Calculated properties

* m-ZrO2, silicon incorporated on the zirconium sublattice paired with an oxygen self-interstitial, charge +1, spin 1/2, about C1 symmetry, nucleus: Zr with 8 O at 2.04 to 2.71 Å, 2.71 Å from the atom with the most spin: DD-PBE0 on HSE06 geometries (remark: the isotropic part lacks core polarization) axial ⁹¹Zr hyperfine coupling b (A∥ = a + 2b) 0.28 MHz
* ordered Hf0.5Zr0.5O2 (No. 7), nitrogen incorporated on the oxygen sublattice paired with nitrogen incorporated on the oxygen sublattice, polar orthorhombic phase, Hf and Zr in alternate (001) planes, charge +1, spin 1/2, on the O site with 1 Hf and 2 Zr at a mean 2.11 Å and the O site with 1 Hf and 2 Zr at a mean 2.11 Å, about C1 symmetry, nucleus: Zr with 6 O at 2.11 to 2.34 Å and 1 N at 2.19 Å, 3.03 Å from the atom with the most spin: r2SCAN on HSE06 geometries (remark: the isotropic part lacks core polarization; in a test radical the isotropic part was over 25% off the all-electron value) axial ⁹¹Zr hyperfine coupling b (A∥ = a + 2b) -7.85 MHz
* zircon (ZrSiO4), nitrogen incorporated on the oxygen sublattice, charge +2, spin 1/2, about C1 symmetry, nucleus: Zr with 8 O at 2.04 to 2.53 Å, 3.43 Å from the atom with the most spin: HSE06 hybrid DFT (remark: a lower, rearranged state exists; the isotropic part lacks core polarization) axial ⁹¹Zr hyperfine coupling b (A∥ = a + 2b) -1.13 MHz
* monoclinic HfO2 (P21/c), Zr on Hf's site next to interstitial N, charge 0, spin 1/2, about C1 symmetry, nucleus: Zr with 7 O at 2.05 to 2.32 Å and 1 N at 2.73 Å, part of the defect, 2.73 Å from the atom with the most spin: PBEsol on HSE06 geometries (remark: this charge is never the stable one; the isotropic part lacks core polarization) axial ⁹¹Zr hyperfine coupling b (A∥ = a + 2b) -0.75 MHz
* alpha-Al2O3 (No. 167), germanium incorporated on the aluminum sublattice paired with zirconium incorporated on the aluminum sublattice, charge -1, spin 1/2, about C3 symmetry, nucleus: Zr with 6 O at 2.01 to 2.18 Å, part of the defect, 2.68 Å from the atom with the most spin: r2SCAN on HSE06 geometries (remark: the isotropic part lacks core polarization; in a test radical the isotropic part was over 25% off the all-electron value) axial ⁹¹Zr hyperfine coupling b (A∥ = a + 2b) -7.04 MHz